Simulation summary

When a neutral Si-on-Sn antisite in Nb4C2SiSn (P-6m2) (32-atom cell) is calculated with HSE06, the electronic DOS in a window of about ±0.4 eV centered on the Fermi energy is 0.372 states/eV per atom.
When the Ru_Mo defect in ZrMo2N3 (P63/mcm, hexagonal) (1 in 12) is calculated with HSE06, the electronic DOS in a window of about ±0.4 eV centered on the Fermi energy is 0.352 states/eV per atom.
When a neutral N interstitial in Ca5InSi2 (Fmmm) (32-atom cell) is calculated with r²SCAN, the electronic DOS in a window of about ±0.4 eV centered on the Fermi energy is 0.522 states/eV per atom.
When PtAgCu3 (I4mm, tetragonal) is calculated with GGA-PBEsol, the electronic DOS in a window of about ±0.4 eV centered on the Fermi energy is 0.424 states/eV per atom.
When the Br_Te defect (site 2 of 2) in scandium monotelluride (ScTe) (P63/mmc, hexagonal) (1 in 16) is calculated with r2SCAN+D3(BJ), the electronic DOS in a window of about ±0.4 eV centered on the Fermi energy is 0.667 states/eV per atom.
When Ba2PdAg3Bi4 (P-4m2) is calculated with EV93, the electronic DOS in a window of about ±0.4 eV centered on the Fermi energy is 0.428 states/eV per atom.
We ran r2SCAN+D3(BJ) on the Mg_Ta defect (site 3 of 3) in tantalum diselenide (TaSe2) (P-6m2, hexagonal) (1 in 16) and found that its electronic DOS in a window of about ±0.4 eV centered on the Fermi energy is 0.585 states/eV per atom.
We ran r²SCAN on the Vac_Zr^× defect (5-fold site) in Zr2Sb (I4/mmm, tetragonal) (30-atom cell) and found that its electronic DOS in a window of about ±0.4 eV centered on the Fermi energy is 0.682 states/eV per atom.
We ran TASK on D019 WIr3 (P63/mmc, hexagonal) and found that its electronic DOS in a window of about ±0.4 eV centered on the Fermi energy is 0.518 states/eV per atom.
When the La_Ca defect in CaSc2In3 (P4/mmm, tetragonal) (1 in 4) is calculated with HSE12s, the electronic DOS in a window of about ±0.4 eV centered on the Fermi energy is 0.513 states/eV per atom.
We ran r2SCAN+SOC on the Au_Rh defect in IrRhNi2 (I-4m2, tetragonal) (1 in 9) and found that its electronic DOS in a window of about ±0.4 eV centered on the Fermi energy is 1.298 states/eV per atom.
When the In_Al defect (site 2 of 4) in BaCa3Al8 (Cm, monoclinic) (1 in 24) is calculated with HSE06, the electronic DOS in a window of about ±0.4 eV centered on the Fermi energy is 0.432 states/eV per atom.
When the Vac_Ru^× defect (site 2 of 2) in Ru3CoRh2Al6 (Cmmm, orthorhombic) (36-atom cell) is calculated with HISS, the electronic DOS in a window of about ±0.4 eV centered on the Fermi energy is 0.220 states/eV per atom.
We ran optB88-vdW on MgHfPt14 (P4/mmm, tetragonal) and found that its electronic DOS in a window of about ±0.4 eV centered on the Fermi energy is 1.088 states/eV per atom.
When the Vac_Ga^× defect (12-fold site) in YNi4Ga6 (P-6m2, hexagonal) (33-atom cell) is calculated with GGA-PBEsol, the electronic DOS in a window of about ±0.4 eV centered on the Fermi energy is 0.447 states/eV per atom.
We ran r²SCAN on the S_C defect (site 3 of 3) in Ti8C4O3 (C2/m, monoclinic) (1 in 8) and found that its electronic DOS in a window of about ±0.4 eV centered on the Fermi energy is 0.449 states/eV per atom.